DFT results

With rev-vdW-DF2, we obtain for the reaction CH3CHC(O)CCHC* + O* → CH2CHC(O)CCHC* + OH* on Mo(110) (remark: this method missed its lab check) an activation barrier with respect to the separately adsorbed reactants of 1.42 eV.

With RPBE//rev-vdW-DF2, we obtain for the reaction CH₂C(C)CH₂* + O* → CH₂C(C)CH* + OH* on the Ru(10-11) surface an activation barrier with respect to the separately adsorbed reactants of 1.75 eV.